We ran DFT (r2SCAN) on Pd2SbTe3 (P-3m1) and found that its unscreened plasma energy of free electrons is 4.80 eV, its least unscreened plasma energy over polarisations is 4.31 eV, its lowest plasmon is 17.55 eV, its plasmonic quality −ε1/ε2 at 633 nm is 0.74, its sunlight absorbed by an opaque piece is 26 % and its daylight through a 10 nm film is 21 %.
When LiAgSnCl6 (P-31c) is calculated with DFT (r2SCAN), the volume is 24 Å³ per atom.
When Nb2RhAl3 (P6_3/mmc) is calculated with DFT (r2SCAN), the absorption of a small sphere in water (400 to 700 nm) is 14 μm²/μm³ and the absorption of a small sphere in water (700 to 1350 nm) is 4.9 μm²/μm³.
When Ba4Ag (Fdd2) is calculated with DFT (r2SCAN), the mean Bader charge (Ba) is 0.43 e and the mean Bader charge (Ag) is -1.73 e.
When AgSnGe2Se4 (Fmm2) is calculated with DFT (r2SCAN), the resistivity times mean free path along worst axis is 33.4 ×10⁻¹⁶ Ω m².
We ran r2SCAN+rVV10 on ZrTe2 (C2/m) and found that its mean interband ε2 from 800 to 2500 nm is 10.
We ran r2SCAN+rVV10 on K2MoOS3 (Pnma) and found that its nearest neighbours (Mo–O) is 1.74 Å, its nearest neighbours (Mo–S) is 2.20 Å, its nearest neighbours (K–O) is 2.83 Å and its nearest neighbours (K–S) is 3.15 Å.
We ran r2SCAN+rVV10 on C10H10AgF6N4PS (P2_12_12) and found that its electrons per atom (filled shells, N 2p) is 3.5, its band centre from the valence band top (filled shells, N 2p) is -4.52 eV, its electrons per atom (filled shells, H 1s) is 0.7, its band centre from the valence band top (filled shells, H 1s) is -6.10 eV, its electrons per atom (filled shells, S 3p) is 3.9 and its band centre from the valence band top (filled shells, S 3p) is -2.30 eV.
When VAgAl2 (P4/mmm) is calculated with DFT (r2SCAN), the unscreened plasma energy of free electrons is 3.33 eV, the least unscreened plasma energy over polarisations is 2.68 eV, the lowest plasmon is 16.51 eV, the sunlight absorbed by an opaque piece is 45 %, the daylight through a 10 nm film is 24 % and the width of hyperbolic range is 0.00 eV.
We ran r2SCAN+rVV10 on La4SeBr5 (C2/m) and found that its unscreened plasma energy of free electrons is 1.72 eV, its least unscreened plasma energy over polarisations is 0.56 eV, its lowest plasmon is 2.94 eV, its width of clear window above plasmon is 0.00 eV, its plasmonic quality −ε1/ε2 at 633 nm is 0.24 and its sunlight absorbed by an opaque piece is 58 %.
When Y3Ni2PdAl3 (P-62m) is calculated with DFT (r2SCAN), the states at the Fermi level is 0.76 per eV per atom.
When Sr2ScPd4Sn3 (P-4m2) is calculated with DFT (r2SCAN), the colour CIELAB (L*) is 76, the colour CIELAB (a*) is 5, the colour CIELAB (b*) is 0.00 and the colour CIELAB (C*) is 5.